First-principles data

- a regular Si-Si bond near the interface of SiO2 on Si0.5Ge0.5(001) strained to Si, 1.6 Å into the Si0.5Ge0.5 from interface 1, total charge 0, reaction: Si-Si + NH3 → Si-NH2 + H-Si: DFT-HSE06 (remark: one path at one site in one model; the bonds that change differ from those named; an end point may not be fully relaxed; the start differs between HSE06 and r2SCAN; not checked against measurements) forward barrier 2.66 eV, reaction energy (final less initial state) 0.97 eV
- dangling bond on a Si atom bound to one other Si and two O atoms in the vicinity of the SiO2 interface on (110) Si0.75Ge0.25 pseudomorphic to Si, 1.4 Å into the amorphous SiO2 from interface 1, total charge 0, reaction: Si• + H2S → Si-SH + H: RPBE (remark: one path at one site in one model; the bonds that change differ from those named; the released atom ends up bonded, not free; may include a change elsewhere in the stack; not checked against measurements) forward barrier 0.13 eV, reverse barrier 1.42 eV, reaction energy (final less initial state) -1.29 eV
- O-vacancy defect near the interface between Al2SiO5 and GaN(0001), 5.0 Å into the amorphous Al2SiO5 from interface 1, the Ga face, (0001), of GaN against Al2SiO5, total charge 0, reaction: the O vacancy + H2 → 2 H on its cations: r2SCAN+rVV10 (remark: one path at one site in one model; may include a change elsewhere in the stack; not checked against measurements) forward barrier 1.71 eV, reverse barrier 2.34 eV, reaction energy (final less initial state) -0.64 eV
- a Si dangling bond (backed by two Si and one O) near the interface of HfO2 on Si(001), 0.6 Å into the Si from interface 2, the lower (001) face of Si against HfO2, total charge 0, reaction: Si• + H2O → Si-OH + H: RPBE (remark: one path at one site in one model; the released atom ends up bonded, not free; the start was held apart, and is no minimum; more than one step, with one saddle converged; the path dips below its start; not checked against measurements) forward barrier 0.56 eV
- single oxygen vacancy near the interface between (100)-oriented orthorhombic Hf0.5Zr0.5O2 and the amorphous Al2O3 beneath it, 5.9 Å into the orthorhombic Hf0.5Zr0.5O2 from interface 1, total charge 0, reaction: among the atoms of the O vacancy + H2, a step that breaks Zr-H and Hf-H and forms Hf-H: DFT-r2SCAN (remark: one path at one site in one model; a more direct path may be much lower; the start was held apart, and is no minimum; a doubtful saddle; no saddle lies above both ends; not checked against measurements) forward barrier 0.00 eV
- regular C-O bond near the interface of SiO2 on 4H-SiC(1-100), 0.4 Å into the amorphous SiO2 from interface 1, total charge 0, reaction: C-O + HF → C-F + H-O: DFT-HSE06 (remark: one path at one site in one model; may include a change elsewhere in the stack; not checked against measurements) forward barrier 2.14 eV, reverse barrier 0.97 eV, reaction energy (final less initial state) 1.16 eV
- normal Si–O bond near the interface of SiO2 with the polar faces of Al0.25Ga0.75N, 1.4 Å into the amorphous SiO2 from interface 2, the N face, (000-1), of Al0.25Ga0.75N against SiO2, total charge 0, reaction: Si-O + H2 → Si-H + H-O: r2SCAN+rVV10 (remark: one path at one site in one model; the bonds that change differ from those named; the reactants have a lower arrangement; not checked against measurements) forward barrier 2.93 eV
- O-vacancy defect close to the Al2O3 (amorphous)/ZnO(11-20) heterointerface, 2.3 Å into the ZnO from interface 1, total charge 0, reaction: the O vacancy + H2 → 2 H on its cations: DFT-r2SCAN (remark: one path at one site in one model; more than one step, with one saddle converged; not checked against measurements) forward barrier 0.23 eV, reverse barrier 1.37 eV
- gallium dangling bond back-bonded to three arsenic atoms near the interface of Al2O3 with the (110) surface of In0.5Ga0.5As, 0.8 Å into the In0.5Ga0.5As from interface 2, the lower (110) face of In0.5Ga0.5As against Al2O3, total charge 0, reaction: Ga-H → bare Ga + H in a nearby bond: DFT-HSE06 (remark: one path at one site in one model; the bonds that change differ from those named; not checked against measurements) forward barrier 1.54 eV
- an O vacancy near the interface of SiO2 on the polar faces of GaN, 3.0 Å into the amorphous SiO2 from interface 1, the Ga face, (0001), of GaN against SiO2, total charge 0, reaction: among the atoms of Si-Si + a free H atom, a step that breaks Ga-O and forms Si-H: HISS (remark: one path at one site in one model; a more direct path may be much lower; the start was held apart, and is no minimum; a doubtful saddle; no saddle lies above both ends; not checked against measurements) forward barrier 0.00 eV
- O-Al2 dangling bond near the amorphous-Al2O3/monolayer-WSe2 heterointerface, 1.3 Å into the amorphous Al2O3 from interface 1, total charge 0, reaction: O-H → bare O + H on a nearby anion: HISS (remark: one path at one site in one model; may include a change elsewhere in the stack; not checked against measurements) forward barrier 0.61 eV, reverse barrier 0.51 eV, reaction energy (final less initial state) 0.10 eV
- single oxygen vacancy near the interface between (100)-oriented orthorhombic HfO2 and the amorphous SiO2 beneath it, 5.0 Å into the amorphous SiO2 from interface 1, total charge +1, reaction: Si-H-Si → Si-Si + H on a nearby anion: DFT-HSE06 (remark: one path at one site in one model; not checked against measurements) forward barrier 1.47 eV
- regular bond between two silicon atoms near the Si(001)/Si4O5N2 interface, 1.0 Å into the Si from interface 1, total charge 0, reaction: Si-Si + H2S → Si-SH + H-Si: DFT-r2SCAN (remark: one path at one site in one model; not checked against measurements) forward barrier 1.63 eV, reverse barrier 0.98 eV, reaction energy (final less initial state) 0.66 eV
- a Si dangling bond (backed by three O) near the interface of SiO2 on Si(001) (model 3), 3.6 Å into the amorphous SiO2 from interface 2, total charge 0, reaction: Si-H + HCl → Si-Cl + H2: r2SCAN+rVV10 (remark: one path at one site in one model; not checked against measurements) forward barrier 1.57 eV, reverse barrier 2.08 eV, reaction energy (final less initial state) -0.52 eV
- vacant O site near the boundary between non-crystalline La2O3 and non-crystalline SiO2, 5.9 Å into the amorphous SiO2 from interface 1, total charge 0, reaction: Si-Si + H2 → Si-H + H-Si: HISS (remark: one path at one site in one model; not checked against measurements) forward barrier 2.10 eV, reverse barrier 2.81 eV, reaction energy (final less initial state) -0.71 eV
- an O vacancy near the interface of amorphous Al2O3 on β-Ga2O3(-201), 3.1 Å into the β-Ga2O3 from interface 2, total charge +1, reaction: H in the O vacancy → the vacancy + H on a nearby anion: DFT-r2SCAN (remark: one path at one site in one model; not checked against measurements) forward barrier 2.21 eV, reverse barrier 1.10 eV, reaction energy (final less initial state) 1.11 eV